compound & case & functional & remark & result \\
\hline
TiN(111), with a full layer of O in the places of the next N, and H on one O in three, carrying the product of O-H* + RuCpEt(CO)2 → O-RuEt(CO)2* + CpH & reaction RuEt(CO)2* + H2 → RuH(CO)2* + C2H6, 0.93 nm² cell & rev-vdW-DF2//r2SCAN+rVV10 & not checked against measurements; a higher saddle may lie on the way; the precursor's own reaction is doubtful & activation barrier from the adsorbed state 1.27 eV; TS energy relative to separated reactants 1.17 eV \\
a-Si$_{3}$N$_{4}$ with 4.3 NH$_{2}$/nm² and 4.3 NH/nm² & reaction N-H* + Ni(dmap)2 → N-Ni(dmap)* + Hdmap (Ni(dmap)2 = bis(1-dimethylamino-2-propoxo)nickel), 2.33 nm² cell & HSE06-D3(BJ)//r2SCAN+rVV10 & r2SCAN+rVV10 missed its lab check on barriers; a lower, reacted state exists; a structure isn't fully relaxed; its edge-sharing tetrahedra may be unusually reactive; its electronic state is in doubt; one patch of a glass that a learned potential made; the slab has a lower form & activation barrier from the adsorbed state 1.05 eV \\
Si(100)(2×1) saturated with one NH$_{2}$/H pair per dimer (all NH$_{2}$ on one side of the row) & reaction N-H* + MoO2Cl2 → N-MoOCl2(OH)*, 1.18 nm² cell & HSE06-D3(BJ)//r2SCAN+rVV10 & r2SCAN+rVV10 missed its lab check on barriers; a spin crossing wasn't calculated; other bonds change too; the saddle may be that of another motion & activation barrier from the adsorbed state 0.59 eV; TS energy relative to separated reactants -0.76 eV; largest local barrier along the path, from an on-path minimum 1.21 eV \\
amorphous HfO2 with 6.7 OH per nm², carrying the product of Mo(cht)(CO)3 → Mo(cht)(CO)2* + CO & reaction Mo(cht)(CO)2* + H2 → Mo(cht)(CO)(H2)* + CO (with further changes of bonds), 1.19 nm² cell & rev-vdW-DF2//r2SCAN+rVV10 & not checked against measurements; a higher saddle may lie on the way; a lower path may exist; one patch of a glass that a learned potential made; the precursor's own reaction is doubtful; the reference surface relaxed to a lower form; the surface rearranged as it relaxed & activation barrier from the adsorbed state 2.65 eV; TS energy relative to separated reactants 2.55 eV \\
clean (110) facet of Cu & reaction MoCl5 → MoCl5* (between the inhibitors) at a full inhibitor layer of aniline (bound by aniline → C6H6N* + ½ H2; 3.7 per nm²), 1.08 nm² cell & optB88-vdW//r2SCAN+rVV10 & not checked against measurements; the adsorbed precursor is ionized, so this holds only at about one per cell; the top may be a constrained point on the way into the layer & activation barrier from the adsorbed state 0.38 eV \\
OH-terminated amorphous InGaZnO$_{4}$ (6.9 OH nm⁻²) & reaction O-H* + Hf(MeCp)2Me(OMe) → O-Hf(MeCp)2(OMe)* + CH4 (Hf(MeCp)2Me(OMe) = methoxo(methyl)bis(methylcyclopentadienyl)hafnium), 1.16 nm² cell & optB88-vdW//r2SCAN+rVV10 & r2SCAN+rVV10 missed its lab check on barriers; one patch of a glass that a learned potential made; the slab has a lower form & activation barrier from the adsorbed state 0.57 eV; TS energy relative to separated reactants -1.17 eV \\
unpassivated a-Al$_{2}$O$_{3}$ slab without adsorbates & reaction Ru(dmbd)(CO)3 → Ru(dmbd)(CO)2* + CO (Ru(dmbd)(CO)3 = tricarbonyl(2,3-dimethylbutadiene)ruthenium), 1.11 nm² cell & ωB97M-V//r2SCAN+rVV10 & r2SCAN+rVV10 missed its lab check on barriers; one patch of a glass that a learned potential made & activation barrier from the adsorbed state 1.45 eV; TS energy relative to separated reactants 0.31 eV \\
bare Ru(0001) & reaction Rh(acac)3 → Rh(acac)2* + acac* (Rh(acac)3 = tris(acetylacetonato)rhodium), 1.57 nm² cell & RPBE//r2SCAN+rVV10 & r2SCAN+rVV10 missed its lab check on barriers; crowded by its periodic images; from a constrained structure, not a true saddle; the adsorbed molecule has a nearly broken bond & activation barrier from the adsorbed state 0.79 eV \\
clean (0001) facet of Co & reaction [C6H17N2Si]* + Ru(EtCp)2 → EtCp* + [C6H17N2Si]Ru(EtCp)* (Ru(EtCp)2 = bis(ethylcyclopentadienyl)ruthenium) at a full inhibitor layer of bis(dimethylamino)dimethylsilane (bound by SiMe2(NMe2)2 → SiC6H17N2* + ½ H2; 0.7 per nm²), 1.47 nm² cell & rev-vdW-DF2//r2SCAN+rVV10 & not checked against measurements; from a constrained structure, not a true saddle & activation barrier from the adsorbed state 2.32 eV \\
clean (110) facet of W & reaction C3H7O* → C3H7* + O* at a full inhibitor layer of isopropanol (bound by iPrOH → C3H7O* + ½ H2; 4.0 per nm²), 1.48 nm² cell & r2SCAN+rVV10 & this method missed its lab check on layers' densities and losses; a higher saddle may lie on the way; an unconfirmed saddle; its electronic state is in doubt & activation energy 0.58 eV \\
hydroxylated monoclinic ZrO2(-111), with 4.5 bridging OH per nm², carrying the product of O-H* + Ru(cymene)(chd) → O-Ru(cymene)(chd·H)* & reaction Ru(cymene)(chd·H)* + H2 → RuH(cymene)(chd·H)* + H* (with that H on an atom that held the fragment), 1.33 nm² cell & r2SCAN+rVV10 & not checked against measurements; a lower path may exist & activation barrier from the adsorbed state 0.84 eV; TS energy relative to separated reactants 0.71 eV \\
hydrogen-passivated Si$_{0.5}$Ge$_{0.5}$(100)-(2×1) surface with a single H on every dimer atom & reaction Si-H* + SiH3Cl → Si-Cl* + SiH4, 1.22 nm² cell & ωB97M-V//r2SCAN+rVV10 & r2SCAN+rVV10 missed its lab check on barriers; one random arrangement of the alloy & activation barrier from the adsorbed state 1.86 eV; TS energy relative to separated reactants 1.51 eV \\